Calculated properties

In2AlAs3 (space group P3m1), (11-20) surface, 6.4 Å film; PBE+D3(BJ); electron affinity (EA) 4.44 eV